DFT results

a Cd₃S₂Te(112̄0) slab in #164 (4.0 Å thin film) was studied in r2SCAN, where its electron affinity equals 3.68 eV.
Within PBE, a silver diphosphide(0 0 1) slab in #14 (14.2 Å thin film) is found to have an electron affinity of 4.93 eV.